Calculated properties

At the strained cells' stresses (r2SCAN+rVV10) level, As₂Te₂Se (P2₁, #4) (temperature: 600, bands: hse06, carriers: electrons, doping: 19) shows a longitudinal modulus used as AMSET input of 37 GPa.

At the r2SCAN meta-GGA level, ScRu2Ge (Fm-3m) shows a heat of formation of -0.56 eV per atom.

At the r2SCAN+rVV10 level, SnGeS2 (P21) shows a ρ of 4.31 g cm⁻³, an E_hull (compound itself excluded from the hull) of 68 meV/atom and a cohesive energy per atom of 3.77 eV per atom.

At the HSE06 hybrid DFT level, Sc₂SeS₂ (Immm, #71) shows a magnetization M of 0.00 μB per atom.